Q: What does r²SCAN+rVV10 give for NaGeP [R3m]?
A: The lowest optical vibration is 105 cm⁻¹, the highest vibration at Γ, with the longitudinal shift is 377 cm⁻¹ and the frequency of Na in step with its own copies is 126 cm⁻¹.

Q: What does r²SCAN+rVV10 give for NbWO₇Cl [P1̄]?
A: The lowest optical vibration is 56 cm⁻¹, the highest vibration at Γ, with the longitudinal shift is 986 cm⁻¹, the total width of the hyperbolic ranges is 652 cm⁻¹ and the lowest polar vibration is 100 cm⁻¹.

Task: estimate the r²SCAN+rVV10 result for Cs5KAs2 [P4/mmm].
Answer: lowest optical vibration -35 cm⁻¹ and highest vibration at Γ, with the longitudinal shift 118 cm⁻¹

Task: estimate the r²SCAN+rVV10 result for Sn₃KSbTe₅ [R3m].
Answer: lowest optical vibration 31 cm⁻¹ and highest vibration at Γ, with the longitudinal shift 162 cm⁻¹

Task: estimate the r²SCAN+rVV10 result for Be₃B₂C₄N₄ [C2].
Answer: lowest optical vibration 183 cm⁻¹, highest vibration at Γ, with the longitudinal shift 2109 cm⁻¹, total width of the hyperbolic ranges 496 cm⁻¹ and lowest polar vibration 197 cm⁻¹

Q: What does r²SCAN+rVV10 give for K4CaBi2 [R-3m]?
A: The lowest optical vibration is 39 cm⁻¹, the highest vibration at Γ, with the longitudinal shift is 163 cm⁻¹ and the frequency of Ca in step with its own copies is 102 cm⁻¹.

Task: estimate the r²SCAN+rVV10 result for BeN₃Cl [P6̄].
Answer: lowest optical vibration -36 cm⁻¹ and highest vibration at Γ, with the longitudinal shift 2292 cm⁻¹

Q: What does r²SCAN+rVV10 give for AgSb5S8 [P-1]?
A: The lowest optical vibration is 19 cm⁻¹ and the highest vibration at Γ, with the longitudinal shift is 337 cm⁻¹.

Task: estimate the r²SCAN+rVV10 result for Al₂PbI₂Br₆ [C2/m].
Answer: lowest optical vibration 15 cm⁻¹, highest vibration at Γ, with the longitudinal shift 416 cm⁻¹, total width of the hyperbolic ranges 108 cm⁻¹ and lowest polar vibration 15 cm⁻¹

Task: estimate the r²SCAN+rVV10 result for LiCsCl₂ [P4/nmm].
Answer: lowest optical vibration 34 cm⁻¹, lowest polar vibration 72 cm⁻¹ and width of negative permittivity between 30 and 330 cm⁻¹ 0 cm⁻¹

Q: What does r²SCAN+rVV10 give for SrSiF₆ [R3̄m]?
A: The lowest optical vibration is -37 cm⁻¹ and the highest vibration at Γ, with the longitudinal shift is 846 cm⁻¹.

Q: What does r²SCAN+D4 give for MoAlO₄ [C2/m]?
A: The lowest optical vibration is 136 cm⁻¹, the highest vibration at Γ, with the longitudinal shift is 901 cm⁻¹ and the total width of the hyperbolic ranges is 661 cm⁻¹.

Q: What does r²SCAN+D4 give for La₂O₆S [C2/c]?
A: The lowest optical vibration is 87 cm⁻¹, the highest vibration at Γ, with the longitudinal shift is 1210 cm⁻¹, the total width of the hyperbolic ranges is 491 cm⁻¹ and the lowest polar vibration is 87 cm⁻¹.

Task: estimate the r²SCAN+rVV10 result for BiTlTe₂ [R3̄m].
Answer: lowest optical vibration 46 cm⁻¹ and highest vibration at Γ, with the longitudinal shift 130 cm⁻¹

Q: What does r²SCAN+rVV10 give for Ba2ZrSeS3 [Immm]?
A: The lowest optical vibration is 18 cm⁻¹ and the highest vibration at Γ, with the longitudinal shift is 431 cm⁻¹.

Task: estimate the r²SCAN+rVV10 result for NaBBr₄ [I4̄2m].
Answer: lowest optical vibration 43 cm⁻¹, highest vibration at Γ, with the longitudinal shift 618 cm⁻¹ and frequency of Na in step with its own copies 103 cm⁻¹

Q: What does r²SCAN+rVV10 give for Ta₃O₇F [Cmm2]?
A: The lowest optical vibration is 30 cm⁻¹ and the highest vibration at Γ, with the longitudinal shift is 976 cm⁻¹.

Task: estimate the r²SCAN+rVV10 result for ScS₂CN [P2₁/m].
Answer: lowest optical vibration -12 cm⁻¹ and highest vibration at Γ, with the longitudinal shift 2001 cm⁻¹

Task: estimate the r²SCAN+rVV10 result for Tl3BiBr6 [P42/m].
Answer: lowest optical vibration -18 cm⁻¹ and top vibration frequency 168 cm⁻¹

Q: What does r²SCAN+rVV10 give for Tl₄Br₃Cl [P4/mmm]?
A: The lowest optical vibration is 16 cm⁻¹ and the highest vibration at Γ, with the longitudinal shift is 163 cm⁻¹.

Task: estimate the r²SCAN+rVV10 result for Pb₂BaI₆ [P3̄1m].
Answer: lowest optical vibration -8 cm⁻¹ and top vibration frequency 124 cm⁻¹

Q: What does r²SCAN+rVV10 give for CdRbBr₃ [Pnma]?
A: The lowest optical vibration is 26 cm⁻¹, the highest vibration at Γ, with the longitudinal shift is 184 cm⁻¹, the total width of the hyperbolic ranges is 90 cm⁻¹ and the lowest polar vibration is 48 cm⁻¹.

Task: estimate the r²SCAN+rVV10 result for TlCuHfSe3 [Cmcm].
Answer: lowest optical vibration 32 cm⁻¹ and highest vibration at Γ, with the longitudinal shift 223 cm⁻¹

Task: estimate the DFT (r2SCAN) result for Al₇InAu₈Na₂ [P1].
Answer: lowest optical vibration 36 cm⁻¹, highest vibration at Γ, without the longitudinal shift 378 cm⁻¹ and frequency of Na in step with its own copies 80 cm⁻¹

Q: What does r²SCAN+rVV10 give for La2AsO4(N3) [C2/m]?
A: The lowest optical vibration is -68 cm⁻¹ and the highest vibration at Γ, with the longitudinal shift is 2236 cm⁻¹.

Q: What does r²SCAN+rVV10 give for BaSb2Se4 [P21/c]?
A: The lowest optical vibration is 23 cm⁻¹ and the highest vibration at Γ, with the longitudinal shift is 229 cm⁻¹.

Task: estimate the r²SCAN+rVV10 result for NiK₂P₂ [Cmcm].
Answer: lowest optical vibration 89 cm⁻¹ and highest vibration at Γ, with the longitudinal shift 503 cm⁻¹

Q: What does r²SCAN+rVV10 give for CaSb2Te4 [R-3m]?
A: The lowest optical vibration is 32 cm⁻¹ and the highest vibration at Γ, with the longitudinal shift is 226 cm⁻¹.

Task: estimate the r²SCAN+rVV10 result for Al2O2(C4O4) [C2/m].
Answer: lowest optical vibration 146 cm⁻¹, highest vibration at Γ, with the longitudinal shift 1833 cm⁻¹, total width of the hyperbolic ranges 443 cm⁻¹ and lowest polar vibration 340 cm⁻¹

Q: What does r²SCAN+rVV10 give for AgNbCl6 [R-3]?
A: The lowest optical vibration is 53 cm⁻¹ and the highest vibration at Γ, with the longitudinal shift is 382 cm⁻¹.

Q: What does r²SCAN+rVV10 give for RbVTeO6 [Ima2]?
A: The lowest optical vibration is 43 cm⁻¹, the highest vibration at Γ, with the longitudinal shift is 1008 cm⁻¹ and the frequency of Rb in step with its own copies is 65 cm⁻¹.

Task: estimate the r²SCAN+rVV10 result for NbOF₃ [Cmcm].
Answer: lowest optical vibration 67 cm⁻¹, highest vibration at Γ, with the longitudinal shift 1030 cm⁻¹ and total width of the hyperbolic ranges 740 cm⁻¹